Computed values

Crystal  Symmetry  System  Method  Remark  Result
orthorhombic silicon disulfide  -  -  HSE06@PBE  -  calculated band gap 3.83 eV
W₂HfTiO₈  Pmmm  (1,1) superlattice  r2SCAN  -  density of states within about 0.4 eV of the Fermi level 0.589 states/eV per atom
Cs2SnCdI6  P4/m  -  PBE  -  mean electron effective mass 0.36 electron masses
InGaSSe  -  sheet, double layer, interlayer rotation 180°, Se at the S top site  HSE06@PBE  doubtful  ionization potential 6.36 eV